- beta-silicon nitride [P6<sub>3</sub>/m], titanium incorporated on the silicon sublattice (TiSi), net spin 1 μB at charge -1 and 2 μB at charge -2: HSE06 (remark: such values missed their lab check) relaxation energy (charge -1, from the geometry of charge -2) 0.77 eV, Huang Rhys factor (charge -1, from the geometry of charge -2) 16, effective phonon energy (charge -1, along the -1/-2 configuration coordinate) 41 meV, relaxation energy (charge -2, from the geometry of charge -1) 0.73 eV, Huang Rhys factor (charge -2, from the geometry of charge -1) 15, effective phonon energy (charge -2, along the -1/-2 configuration coordinate) 40 meV